Calculated properties

r2SCAN+D3(BJ) run on S4SeTeY4 in #12 finished: hole mass (harmonic mean over directions) = 0.735 m_e, highest zone-centre vibration of the computed cell = 327.3 cm⁻¹, energy of mixing from Y2S2Se and Y2S2Te in the Immm structure = 12.13 meV/atom
rVV10 run on Hf2S10Sn3 in #164 finished: hole mass (harmonic mean over directions) = 0.759 m_e, shear modulus (Hill average) = 22.39 GPa, Young's modulus (Hill average) = 56.04 GPa, elastic constant C11 = 125.5 GPa, elastic constant C12 = 30.75 GPa
DFT-r2SCAN run on Cd4S3Te2Zn in #1 finished: hole mass (harmonic mean over directions) = 0.321 m_e, highest zone-centre vibration of the computed cell = 283.8 cm⁻¹, energy of mixing from Zn5S3Te2 and Cd5S3Te2 in the C2 structure = 4.155 meV/atom
HSE06+D3(BJ) run on Cl6Hg2Mg in #12 (remark: doubtful) finished: hole mass (harmonic mean over directions) = 2.102 m_e
SCAN run on Al4GaN5 in #71 finished: hole mass (harmonic mean over directions) = 0.659 m_e
LDA+U run on PbTa2O6 in C2/m (remark: doubtful) finished: hole mass (harmonic mean over directions) = 0.701 m_e
DFT-PBEsol run on HgMgS2 in #115 finished: hole mass (harmonic mean over directions) = 0.337 m_e, shear modulus (Hill average) = 16.45 GPa, Young's modulus (Hill average) = 45.12 GPa, elastic constant C11 = 89.55 GPa, elastic constant C12 = 38.78 GPa
mTASK run on OSiSr3 in #74 finished: hole mass (harmonic mean over directions) = 0.240 m_e
DFT (LDA) run on AsRhZr in #216 finished: hole mass (harmonic mean over directions) = 0.369 m_e, shear modulus (Hill average) = 64.56 GPa, Young's modulus (Hill average) = 172.1 GPa, elastic constant C11 = 238.9 GPa, elastic constant C12 = 138.3 GPa
DFT-PBEsol run on GaInS2 in #5 finished: hole mass (harmonic mean over directions) = 0.955 m_e, shear modulus (Hill average) = 8.40 GPa, Young's modulus (Hill average) = 19.17 GPa, highest zone-centre vibration of the computed cell = 377.9 cm⁻¹, Poisson's ratio (Hill average) = 0.141, longitudinal speed of sound in a polycrystal = 2.245 km/s
DFT-HSE06 run on BaSrAgAuO4 in P-1 (remark: doubtful) finished: hole mass (harmonic mean over directions) = 0.580 m_e
DFT-r2SCAN run on GeMg6O8 in #225 finished: hole mass (harmonic mean over directions) = 1.204 m_e